a random zinc-blende Ga0.25Al0.75As alloy was studied in DFT (r2SCAN), where its ⟨q_Bader(Ga)⟩ equals 0.78 e, its ⟨q_Bader(Al)⟩ equals 2.11 e and its ⟨q_Bader(As)⟩ equals -1.78 e. Within DFT (r2SCAN), K_i in a-SiCN:H ([H] = 21 at.%) (charge state 0, averaged over cells) (remark: the glass is a bond-switching model; charge or spin leaves the guest in some cells) is found to have a Bader charge of K at the transition state of migration of 0.79 e, a total magnetization at the diffusion saddle point of 1 μ_B, a dNN(K) at the migration transition state of 2.07 angstrom and an elastic strain energy of the glass network at the migration transition state of 2.16 eV. (cyclopentadienyl)tris(dimethylamido)hafnium adsorbed on a full inhibitor layer of bis(dimethylamino)dimethylsilane (bound by SiMe2(NMe2)2 + H* → SiC4H12N* + C2H7N; 2.1 per nm²) on a-SiO₂ slab with 4.1 surface OH per nm² (simulation cell cross-section 1.45 nm²) was studied in optB88-vdW//r²SCAN+rVV10 (remark: not checked against measurements; one patch of a glass that a learned potential made; the slab has a lower form), where its energy of molecular adsorption, with negative values meaning bound equals -1.12 eV. Within hybrid DFT (HSE06), La/H co-substituted polar orthorhombic ZrO₂, La at 6.25% of the cation sublattice and H at 3.12% of the anion sublattice (fully relaxed, one Zr₃₀La₂O₆₂H₂ special quasirandom structure (SQS), single-domain, x_1 along the long axis and x_3 along P, with P referenced to fluorite) (remark: not checked against measurements) is found to have a piezo coefficient d33 of -1.8 pm/V, a piezo coefficient d31 of -4.9 pm/V, a piezo coefficient d32 of -2.3 pm/V, a piezo coefficient d15 of -4.8 pm/V, a piezo coefficient d24 of 6.4 pm/V and an effective piezoelectric coefficient d33,f of a clamped film along c of -3.84 pm/V. Within r²SCAN on r²SCAN+rVV10 geometries, a Sr atom (bonded to 10 C) of gaseous bis(cyclopentadienyl)strontium (SrCp2) (isolated molecule) is found to have a Sr Bader charge (ground state) of 1.53 e and a Bader charge on Sr in the core-hole state, including the charge of the hole of 1.97 e. Within r²SCAN+rVV10, one HCl molecule in amorphous SiOCN (hydrogen content 11 at.%, cell composition Si₄₀O₄₀N₁₈C₁₀H₁₄) (in the ring of 10 Si, 3 C, 2 N and 5 O atoms forming one cell's bottleneck, centered 2.26 Å from the closest atom of the undeformed glass, with a closest contact of 1.34 Å between H and O) (remark: the glass is a bond-switching model; for the intact gas, which may also react with the glass) is found to have a hop length d over the migration barrier of 6.5 angstrom, a maximum host-atom displacement between the endpoints of the migration step of 0.6 angstrom, an activation energy for that single hop out of the shallower well (coarser computational settings) of 1.24 eV and an Em of that single hop from its lower-energy site (coarser settings) of 1.56 eV. Within r²SCAN molecular dynamics, the recoil ejection of F from the surface of silicon (100)-(2×1) with coadsorbed OH and H (one of each per dimer, non-alternating along the row) after replacement of OH with fluorine to a coverage of 1.7 × 10¹⁴ atoms/cm² (F atom 0.66 Å below the topmost atom, with 1 F-Si bond to the surface, recoil along the outward surface normal, 1.18 nm² cell, 0 K) (remark: not checked against measurements) is found to have an estimated kinetic energy remaining in the outward motion of F once free of the surface, given a recoil of 6.878 eV of 0.17 eV and an estimated kinetic energy remaining in the outward motion of F once free of the surface, given a recoil of 8.41 eV of 2.00 eV. Within DFT (LDA), scandium- and antimony-doped TiO₂ anatase (1 Sc and 1 Sb in place of titanium in 8 formula units) (lowest-energy configuration found, zero stress) (remark: the same calculation in r2SCAN+rVV10 missed its lab check; these methods wrongly put other TiO2 phases below rutile) is found to have an energy difference ΔE relative to the rutile structure of 12.2 meV per formula unit.